compound & functional & remark & result \\
\hline
CH$_3$CH* on Si-terminated HfSi(210) (cell axes b < c < a) & RPBE//rev-vdW-DF2 & the same calculation in rev-vdW-DF2 missed its lab check & formation energy relative to CH$_4$(g) and H$_2$(g) 1.86 eV \\
OSiO/Rh(211) adsorption system & r²SCAN+rVV10//rev-vdW-DF2 & the same calculation in rev-vdW-DF2 missed its lab check; the slab's lower magnetic state isn't used & formation energy relative to H$_2$O(g), SiH$_4$(g) and H$_2$(g) -3.13 eV \\